Formula & Symmetry & System & Theory & Remark & Result \\
\hline
low-density amorphous InGaZnO4 (5.24 g/cm³) & - & In atom (with a share of the trapped electrons; neighbours O at 2.08, 2.12 and 2.15 Å; nearest metal In at 2.96 Å; 5.43 Å from the defect) at interstitial H (charge -1; as a hydroxyl; nearest metals Ga at 2.5 Å, In at 2.6 Å, Zn at 2.8 Å, In at 3.0 Å and In at 3.1 Å) & LAK on r2SCAN geometries & such values missed their lab check, which had only other elements; a learned potential made the glass; metals trap two of the electrons, and in HSE06 such forms are almost never as stable as charge +1 & quadrupole coupling C_Q of ¹¹⁵In -265 MHz; field-gradient asymmetry η 0.30 \\
non-crystalline SiO2 & - & one CH4 molecule, at one cell's bottleneck, in a ring of 9 Si and 9 O atoms, centred 2.05 Å from the nearest atom of the undisturbed glass, closest contact H to O 1.96 Å, at the transition state & r2SCAN+rVV10 & a learned potential made the glass & Bader charge of the molecule 0.01 e; longest bond length in the molecule 1.085 Å; largest displacement of an atom of the glass 0.64 Å; strain energy of the glass 0.84 eV \\
tetragonal (P42/nmc) ZrO2 with Ta on 12.5% of the cation sites and N on 6.25% of the anion sites & - & stress-free, one quasi-random Zr28Ta4O60N4 cell & r2SCAN+rVV10 & this method missed its lab check & mean static permittivity (at fixed strain) 47.2; lowest principal static permittivity (at fixed strain) 19.4; middle principal static permittivity (at fixed strain) 55.4; highest principal static permittivity (at fixed strain) 66.7 \\
the gas-phase dissociative electron attachment e⁻ + Hf(NH2)4 → Hf(NH2)3 + NH2⁻ & - & - & B2GP-PLYP-D3(BJ)//ωB97X-D3(BJ) & not checked against measurements & thermochemical threshold energy at 0 K 3.95 eV \\
interstitial H in a non-crystalline In-Ga-Zn mixed oxide (In:Ga:Zn = 2:2:1 by moles of metal) & - & charge +1, as a hydroxyl whose O is bonded to Ga at 1.87 Å, Ga at 2.05 Å, with the next O 1.73 Å from H & r²SCAN & a learned potential made the glass; this method's wavenumbers just missed their lab check & harmonic O-H stretch wavenumber 3120 cm-1; O-H bond length 0.997 Å; Bader charge of H 0.60 e \\
gas-phase dissociation SiMeCl3⁺ → SiMeCl2 + Cl⁺ & - & - & ωB97M-V//ωB97X-D3(BJ) & not checked against measurements & dissociation energy at 0 K 7.13 eV \\
lithium niobate & R3c, no. 161 & LiNbO3-type structure, in tension along [0001], other stresses relaxed & r²SCAN & past the first instability in r2SCAN & strain energy (at 27.5% tensile strain) 328.0 meV/atom \\
bare (110)-oriented tungsten surface & - & ordered monolayer of the phosphonic acid C12H27O3P (R-PO(OH)2 → RPO3* + H2, R = dodecyl), 4.04 molecules per nm², 2 per cell & BEEF-vdW on rev-vdW-DF2 geometries & not checked against measurements & reaction energy per molecule (from the uncoated surface and the gas, negative if favourable) -3.79 eV; work function of the uncoated surface 5.07 eV \\